Computed values

According to r²SCAN, carbon-site boron (BC) (next to 4 W) in W2TiSiC4 (P3m1) (1 in 16) has a cell parameter a of 3.214 Å, a lattice constant c of 10.99 Å, a mean dopant–neighbour distance over the 4 closest atoms of 2.113 Å and an atomic volume change ΔΩ/Ω_0 of 0.533 %. According to HSE06, Nb2Fe(1 0 0) (I4/mmm) (7.8 Å film) has a computed band-gap energy of 0.0 eV. According to HSE06, Sc4In3N7 (R3) has a ΔH_f of -1.0 eV/atom. According to HSE06, neutral carbon at an interstitial site (C_i) in Y4SnBi2 (I-42d) (28-atom cell) has an average DOS within approximately ±0.4 eV of the Fermi level of 0.641 states/eV per atom.